First-principles data

gas-phase reaction Al(CH3CH(CH3)O)(C2H5)2 → Al(C2H5)2(CH3) + CH3CHO; ωB97M-V//PBE0-D3(BJ) (remark: this method missed its lab check on main-group barriers; the saddle lies below the separated products); ΔH‡_298 (single step): 156.2 kJ/mol
electron-impact fragmentation of CHCl2Br gas into the cation CCl2Br⁺ and the atomic anion H⁻; B2GP-PLYP-D3(BJ)//ωB97X-D3(BJ) (remark: not checked against measurements); reaction threshold energy from thermochemistry at 0 K: 11.26 eV
Cu2O(100) model of the Cu native oxide, with 5.6 bridging OH sites per nm², reaction O-H* + Ru(EtCp)(dmpd) → O-Ru(dmpd)* + EtCpH (Ru(EtCp)(dmpd) = (2,4-dimethylpentadienyl)(ethylcyclopentadienyl)ruthenium), slab cell with a surface area of 1.43 nm²; rev-vdW-DF2//r2SCAN+rVV10 (remark: r2SCAN+rVV10 missed its lab check on barriers; a higher saddle may lie on the way; crowded by its periodic images); activation barrier from the adsorbed state: 1.89 eV
a-InGaZnO4 (6.9 OH/nm²), C atom (bonded to H, O and 2 C) of intact adsorbed iPrOH, coverage = 0.86/nm2; r2SCAN ΔSCF on r2SCAN+rVV10 geometries (remark: not checked against measurements; one small patch, and a learned potential made the glass; the surface is metastable, as it has a lower form); core-level C 1s binding-energy shift (relative to C bonded to H, O and 2 C in gaseous iPrOH): -0.48 eV; initial-state part of the C 1s shift (relative to C bonded to H, O and 2 C in gaseous iPrOH): 0.83 eV; final-state (screening) part of the C 1s shift (relative to C bonded to H, O and 2 C in gaseous iPrOH): -1.31 eV